Simulation summary

Calculations on monoclinic Sc3CSeF [P21/m, No. 11] with r²SCAN yield a partial DOS of Sc 3d states at EF per eV and Sc atom of 0.84, a partial DOS of C 2p states at EF per eV and C atom of 0.054, a partial DOS of Se 4p states at EF per eV and Se atom of 0.055 and a partial DOS of F 2p states at EF per eV and F atom of 0.027.

With r²SCAN, we obtain for trigonal SnInNi4Ba2 [P-3m1, No. 164] a partial DOS of Ba 5d states at EF per eV and Ba atom of 0.39, a partial DOS of Ni 3d states at EF per eV and Ni atom of 0.73, a partial DOS of In 5s states at EF per eV and In atom of 0.041, a partial DOS of In 5p states at EF per eV and In atom of 0.55, a partial DOS of Sn 5s states at EF per eV and Sn atom of 0.023 and a partial DOS of Sn 5p states at EF per eV and Sn atom of 0.61.

With r²SCAN+rVV10, we obtain for MnPd2Te3 [P21/m] a partial DOS of Mn 3d states at EF per eV and Mn atom of 0.31, a partial DOS of Pd 4d states at EF per eV and Pd atom of 0.42, a partial DOS of Te 5s states at EF per eV and Te atom of 0.012 and a partial DOS of Te 5p states at EF per eV and Te atom of 0.67.

With r²SCAN, we obtain for triclinic GaAu2Pd4 [P1, No. 1] a partial DOS of Pd 4d states at EF per eV and Pd atom of 0.30, a partial DOS of Au 5d states at EF per eV and Au atom of 0.11, a partial DOS of Ga 4s states at EF per eV and Ga atom of 0.10 and a partial DOS of Ga 4p states at EF per eV and Ga atom of 0.29.

With r²SCAN, we obtain for Ba3RuO7 [P4/mbm] a partial DOS of Ba 5d states at EF per eV and Ba atom of 0.033, a partial DOS of Ru 4d states at EF per eV and Ru atom of 0.26 and a partial DOS of O 2p states at EF per eV and O atom of 0.21.

With r²SCAN, we obtain for orthorhombic Au3Ag2Mg [Cmmm, No. 65] a partial DOS of Ag 4d states at EF per eV and Ag atom of 0.042 and a partial DOS of Au 5d states at EF per eV and Au atom of 0.070.

Calculations on orthorhombic In4Pd2Tm5 [Pbam, No. 55] with r²SCAN yield a partial DOS of Tm 5d states at EF per eV and Tm atom of 0.69, a partial DOS of Pd 4d states at EF per eV and Pd atom of 0.11, a partial DOS of In 5s states at EF per eV and In atom of 0.032 and a partial DOS of In 5p states at EF per eV and In atom of 0.35.

Calculations on CoNiZn2 [Cmmm] with r²SCAN yield a partial DOS of Co 3d states at EF per eV and Co atom of 0.40, a partial DOS of Ni 3d states at EF per eV and Ni atom of 0.44 and a partial DOS of Zn 3d states at EF per eV and Zn atom of 0.009.

Calculations on hexagonal IrLaAs [P63/mmc, No. 194] with r²SCAN yield a partial DOS of La 5d states at EF per eV and La atom of 0.53, a partial DOS of La 4f states at EF per eV and La atom of 0.13, a partial DOS of Ir 5d states at EF per eV and Ir atom of 1.32, a partial DOS of As 4s states at EF per eV and As atom of 0.026 and a partial DOS of As 4p states at EF per eV and As atom of 0.77.

Calculations on ZrNiAuAl [P63mc] with r²SCAN yield a partial DOS of Zr 4d states at EF per eV and Zr atom of 0.79, a partial DOS of Ni 3d states at EF per eV and Ni atom of 0.53, a partial DOS of Au 5d states at EF per eV and Au atom of 0.12 and a partial DOS of Al 3p states at EF per eV and Al atom of 0.33.

Calculations on UCoGa5 [P4/mmm] with r²SCAN yield a partial DOS of U 6d states at EF per eV and U atom of 0.30, a partial DOS of U 5f states at EF per eV and U atom of 1.26, a partial DOS of Co 3d states at EF per eV and Co atom of 0.48, a partial DOS of Ga 4s states at EF per eV and Ga atom of 0.021 and a partial DOS of Ga 4p states at EF per eV and Ga atom of 0.20.

Calculations on orthorhombic Al3Ca2Ge [Pmm2, No. 25] with r²SCAN yield a partial DOS of Ca 3d states at EF per eV and Ca atom of 0.43, a partial DOS of Al 3p states at EF per eV and Al atom of 0.35, a partial DOS of Ge 4s states at EF per eV and Ge atom of 0.031 and a partial DOS of Ge 4p states at EF per eV and Ge atom of 0.17.